crystal  space group  theory  result
Pd4Te3Se5  P3m1  r²SCAN+SOC  near-Fermi-level density of states (DOS, window half-width ≈ 0.4 eV) 0.416 states/eV per atom; ΔE<sub>mix</sub> vs. P-3m1 PdTe<sub>2</sub> and P-3m1 PdSe<sub>2</sub> 2.121 meV per atom
BaC<sub>2</sub>MgO<sub>6</sub>  No. 148  r²SCAN+D4  electron effective mass m* 0.94 mₑ